Computed values

1. ScRe2C2 (space group P-3m1), (0001) surface: r²SCAN WF 3.2 eV
2. Mn-Fe compound MnFe2 (space group No. 227), (211) face: r²SCAN WF 4.0 eV
3. TiMnCo4Ge2 (titanium manganese cobalt germanide) (space group No. 123), (112) face: r²SCAN WF 4.5 eV
4. Y-Co compound YCo (space group No. 194), (30-31) face: r²SCAN WF 2.7 eV